Calculated properties

compound, theory, remark, Sc-C separation at the saddle point for the dissociating bond [Å], net Bader charge on the adsorbate in the activated complex [e], zero-point energy correction to the forward activation energy [eV]
reaction Sc(C2H5)Cp2* → ScCp2* + C2H5* on Al/Sc-terminated Al3Sc(111), rev-vdW-DF2, the saddle has no imaginary mode on a rigid slab, 3.00, -0.47, -0.02